DFT results

With HSE, we obtain for Ni2O3 [C2/m] (temperature: 300) a relative contribution of four-phonon processes to the scattering of heat-carrying modes at room temperature, from the Boltzmann transport equation with HSE06 of 3.3 % and a phonon MFP at 50% of cumulative κL at room temperature from the HSE06 Boltzmann transport equation of 50.1 nm. Calculations on ZnCr(BO3)2 [R-3] (temperature: 300) with HSE yield a relative contribution of four-phonon processes to the scattering of heat-carrying modes at room temperature, from the Boltzmann transport equation with HSE06 of 8.7 %, a phonon MFP at 50% of cumulative κL at room temperature from the HSE06 Boltzmann transport equation of 13.9 nm and a relative increase in HSE06 κph at room temperature with all elements monoisotopic of 2.0 %. With HSE, we obtain for AgFeGe2O6 [C2/c] (temperature: 300) a relative contribution of four-phonon processes to the scattering of heat-carrying modes at room temperature, from the Boltzmann transport equation with HSE06 of 18.2 % and a phonon MFP at 50% of cumulative κL at room temperature from the HSE06 Boltzmann transport equation of 6.8 nm. With HSE, we obtain for ZnMnS2 [I-42d] (temperature: 300) a relative contribution of four-phonon processes to the scattering of heat-carrying modes at room temperature, from the Boltzmann transport equation with HSE06 of 21.3 % and a phonon MFP at 50% of cumulative κL at room temperature from the HSE06 Boltzmann transport equation of 308.8 nm. Calculations on VOF [I4/m] (temperature: 300) with HSE yield a relative contribution of four-phonon processes to the scattering of heat-carrying modes at room temperature, from the Boltzmann transport equation with HSE06 of 4.0 % and a phonon MFP at 50% of cumulative κL at room temperature from the HSE06 Boltzmann transport equation of 28.1 nm. Calculations on Ta2V4O9 [P-3c1] (temperature: 300) with HSE yield a relative contribution of four-phonon processes to the scattering of heat-carrying modes at room temperature, from the Boltzmann transport equation with HSE06 of 4.0 % and a phonon MFP at 50% of cumulative κL at room temperature from the HSE06 Boltzmann transport equation of 127.5 nm. With HSE, we obtain for Ni2SiO4 [Fd-3m] (temperature: 300, grain: 20) a relative contribution of four-phonon processes to the scattering of heat-carrying modes at room temperature, from the Boltzmann transport equation with HSE06 of 3.0 % and a phonon MFP at 50% of cumulative κL at room temperature from the HSE06 Boltzmann transport equation of 115.3 nm. With HSE, we obtain for MoF3 [P6322] (temperature: 300) a relative contribution of four-phonon processes to the scattering of heat-carrying modes at room temperature, from the Boltzmann transport equation with HSE06 of 9.7 % and a phonon MFP at 50% of cumulative κL at room temperature from the HSE06 Boltzmann transport equation of 43.5 nm. Calculations on Mg16Cr3S19 [R3] (temperature: 300) with HSE yield a relative contribution of four-phonon processes to the scattering of heat-carrying modes at room temperature, from the Boltzmann transport equation with HSE06 of 8.0 % and a phonon MFP at 50% of cumulative κL at room temperature from the HSE06 Boltzmann transport equation of 31.5 nm. With HSE, we obtain for Ni(BrO3)2 [P2_1] (temperature: 300) a relative contribution of four-phonon processes to the scattering of heat-carrying modes at room temperature, from the Boltzmann transport equation with HSE06 of 43.0 % and a phonon MFP at 50% of cumulative κL at room temperature from the HSE06 Boltzmann transport equation of 6.8 nm. With HSE, we obtain for InV7O18 [P1] (temperature: 300) a relative contribution of four-phonon processes to the scattering of heat-carrying modes at room temperature, from the Boltzmann transport equation with HSE06 of 45.5 % and a phonon MFP at 50% of cumulative κL at room temperature from the HSE06 Boltzmann transport equation of 4.0 nm. Calculations on CuZnO2 [P4_2/mmc] (temperature: 300) with HSE yield a relative contribution of four-phonon processes to the scattering of heat-carrying modes at room temperature, from the Boltzmann transport equation with HSE06 of 8.4 %, a phonon MFP at 50% of cumulative κL at room temperature from the HSE06 Boltzmann transport equation of 50.5 nm and a relative increase in HSE06 κph at room temperature with all elements monoisotopic of 5.8 %. Calculations on spinel Cu2GeO4 [I41/amd] (temperature: 300) with HSE yield a relative contribution of four-phonon processes to the scattering of heat-carrying modes at room temperature, from the Boltzmann transport equation with HSE06 of 10.0 %, a phonon MFP at 50% of cumulative κL at room temperature from the HSE06 Boltzmann transport equation of 58.5 nm and a relative increase in HSE06 κph at room temperature with all elements monoisotopic of 2.3 %. Calculations on VF2 [P-3m1] (temperature: 300) with HSE06+D3 yield a relative contribution of four-phonon processes to the scattering of heat-carrying modes at room temperature, from the Boltzmann transport equation with HSE06 of 10.0 % and a phonon MFP at 50% of cumulative κL at room temperature from the HSE06 Boltzmann transport equation of 27.5 nm. With HSE, we obtain for filled skutterudite CeFe4P12 [Im-3] a relative contribution of four-phonon processes to the scattering of heat-carrying modes at room temperature, from the Boltzmann transport equation with HSE06 of 3.0 %. Calculations on FePtSb6 [C2/m] (temperature: 300, grain: 50) with HSE yield a relative contribution of four-phonon processes to the scattering of heat-carrying modes at room temperature, from the Boltzmann transport equation with HSE06 of 2.7 %, a phonon MFP at 50% of cumulative κL at room temperature from the HSE06 Boltzmann transport equation of 245.6 nm and a bulk-normalised phonon thermal conductivity κph/κph,bulk at grain size d = 50 nm and T = 300 K (HSE06) of 26 %. With HSE, we obtain for NiGe2O5 [R3] (temperature: 300) a relative contribution of four-phonon processes to the scattering of heat-carrying modes at room temperature, from the Boltzmann transport equation with HSE06 of 20.9 % and a phonon MFP at 50% of cumulative κL at room temperature from the HSE06 Boltzmann transport equation of 76.6 nm. With HSE, we obtain for Y2Mo3O12 [C2/c] (temperature: 300) a relative contribution of four-phonon processes to the scattering of heat-carrying modes at room temperature, from the Boltzmann transport equation with HSE06 of 7.6 % and a phonon MFP at 50% of cumulative κL at room temperature from the HSE06 Boltzmann transport equation of 12.9 nm. With HSE, we obtain for MgMnS2 [P-4m2] (temperature: 300) a relative contribution of four-phonon processes to the scattering of heat-carrying modes at room temperature, from the Boltzmann transport equation with HSE06 of 12.0 % and a phonon MFP at 50% of cumulative κL at room temperature from the HSE06 Boltzmann transport equation of 79.9 nm. With HSE, we obtain for FeCrO3 [R3c] (temperature: 300) a relative contribution of four-phonon processes to the scattering of heat-carrying modes at room temperature, from the Boltzmann transport equation with HSE06 of 3.7 % and a phonon MFP at 50% of cumulative κL at room temperature from the HSE06 Boltzmann transport equation of 93.6 nm. Calculations on GaSnVO5 [P-1] (temperature: 300) with HSE yield a relative contribution of four-phonon processes to the scattering of heat-carrying modes at room temperature, from the Boltzmann transport equation with HSE06 of 3.4 % and a phonon MFP at 50% of cumulative κL at room temperature from the HSE06 Boltzmann transport equation of 65.9 nm. Calculations on LaCuO3 [R-3c] (temperature: 300) with HSE yield a relative contribution of four-phonon processes to the scattering of heat-carrying modes at room temperature, from the Boltzmann transport equation with HSE06 of 17.4 % and a phonon MFP at 50% of cumulative κL at room temperature from the HSE06 Boltzmann transport equation of 2.5 nm. Calculations on CuPd3O4 [Pmna] (temperature: 300) with HSE yield a relative contribution of four-phonon processes to the scattering of heat-carrying modes at room temperature, from the Boltzmann transport equation with HSE06 of 7.0 %, a phonon MFP at 50% of cumulative κL at room temperature from the HSE06 Boltzmann transport equation of 201.8 nm and a relative increase in HSE06 κph at room temperature with all elements monoisotopic of 9.3 %. Calculations on Y2Cu2O5 [Pmmn] (temperature: 300) with HSE yield a relative contribution of four-phonon processes to the scattering of heat-carrying modes at room temperature, from the Boltzmann transport equation with HSE06 of 6.3 % and a phonon MFP at 50% of cumulative κL at room temperature from the HSE06 Boltzmann transport equation of 42.0 nm. Calculations on GeVO4 [I4_1md] (temperature: 300) with HSE yield a relative contribution of four-phonon processes to the scattering of heat-carrying modes at room temperature, from the Boltzmann transport equation with HSE06 of 5.5 % and a phonon MFP at 50% of cumulative κL at room temperature from the HSE06 Boltzmann transport equation of 50.7 nm. Calculations on CuOsF6 [P-1] (temperature: 300) with HSE yield a relative contribution of four-phonon processes to the scattering of heat-carrying modes at room temperature, from the Boltzmann transport equation with HSE06 of 20.5 % and a phonon MFP at 50% of cumulative κL at room temperature from the HSE06 Boltzmann transport equation of 16.2 nm. With HSE, we obtain for CuInCr4S8 [F-43m] (temperature: 300) a relative contribution of four-phonon processes to the scattering of heat-carrying modes at room temperature, from the Boltzmann transport equation with HSE06 of 6.1 % and a phonon MFP at 50% of cumulative κL at room temperature from the HSE06 Boltzmann transport equation of 172.3 nm. With HSE, we obtain for Tl2PbVO4 [P2_1/m] (temperature: 300) a relative contribution of four-phonon processes to the scattering of heat-carrying modes at room temperature, from the Boltzmann transport equation with HSE06 of 14.8 % and a phonon MFP at 50% of cumulative κL at room temperature from the HSE06 Boltzmann transport equation of 9.6 nm.